Computed values

Crystal	Symmetry	System	Theory	DOS near EF (about ±0.4 eV) [states/eV per atom]
Ba2Au4AgSi3 (barium gold silver silicide)	P-4m2, #115	neutral vacancy on the barium sublattice, cell size N_atoms = 30	WC	0.432
Mg-Rh-Au compound Mg2RhAu	P4/mmm, #123	copper atom occupying a gold lattice site, sublattice concentration 1/8	HSE06 hybrid DFT	0.234
Ni-Cu compound NiCu7	P2/m, #10	neutral vacancy on the copper sublattice (site 4 of 5), cell size N_atoms = 32	LDA (VWN)	0.466
AuNiSb (gold nickel antimonide)	F-43m, #216	neutral interstitial boron atom, cell size N_atoms = 24	r2SCAN meta-GGA	0.456